DFT results

## Zr3Rh2PdIn2Al in Amm2, no. 38
DFT (r2SCAN) results
E_form: -0.80 eV atom⁻¹

## Cr2TcAsO6 in P1, no. 1
r²SCAN+U results
magnetic moment per atom: 0.40 μB per atom

## holmium palladium germanide HoPdGe in Imm2, no. 44
DFT (r2SCAN) results
mean Bader charge on holmium atoms: 1.64 e
mean Bader charge on palladium atoms: -1.00 e
mean Bader charge on germanium atoms: -0.64 e

## ZnSnGe2Cl8 in P-1
hybrid DFT (HSE06) results
theoretical minimum vertical gap between the valence and conduction bands: 4.02 eV
theoretical E_gap with SO coupling: 3.74 eV
theoretical minimum direct band gap with spin-orbit coupling: 3.97 eV

## HgAlICl4 in C2/m, no. 12
r²SCAN+rVV10 results
electric field gradient Vzz at Al: 2.05 ×10²¹ V/m²
asymmetry parameter of the electric field gradient at Al: 0.99
magnitude of the Al quadrupole coupling constant: 7.27 MHz
highest zero-field quadrupole resonance frequency of the Al nuclei: 1.92 MHz
electric field gradient Vzz at I: 65.7 ×10²¹ V/m²
asymmetry parameter of the electric field gradient at I: 0.80

## calcium tin sulfide CaSn2S3 in I4/mmm, no. 139
DFT (r2SCAN) results
theoretical energy band gap: 0.38 eV

## strontium iron gallium oxide Sr3Fe2GaO9 in P-3m1, no. 164
r²SCAN+U results
L* value: 53
a* value: 5
CIELAB b*: -8
colour coordinate C* (CIELAB): 10

## Pt2PdIn intermetallic in P4/mmm, no. 123
DFT (r2SCAN) results
hyperbolic spectral bandwidth Δ(ħω): 0.00 eV
interband ε2 averaged over 800–2500 nm: 31

## Ti6Co5Ir intermetallic in Immm, no. 71
DFT (r2SCAN) results
density of states at the Fermi energy including spin-orbit interaction: 0.61 per eV per atom
cohesive energy including spin-orbit coupling: 5.31 eV atom⁻¹

## C7H6N2O8 in C2
r²SCAN+rVV10 results
G: 7.6 GPa
Young's modulus: 20.2 GPa
Poisson ratio (ν): 0.32
mass per unit volume: 1.88 g/cm³
modulus of hydrostatic compression: 17.9 GPa
A^U: 3.2

## Sc2Pd3Al9 intermetallic in C2/c, no. 15
DFT (r2SCAN) results
Sc 3d orbital occupancy per atom: 2.1
Sc 3d-band center vs. EF (occupied states): -2.18 eV
Pd 4d orbital occupancy per atom: 9.3
Pd 4d-band center vs. EF (occupied states): -5.10 eV
Al 3p orbital occupancy per atom: 2.2
Al 3p-band center vs. EF (occupied states): -4.29 eV

## Rb3Sr3IO8 in R-3m, no. 166
DFT (r2SCAN) results
in-plane (ab) hole effective mass: 1.9 m_0
m*h,∥c: 2.6 m_0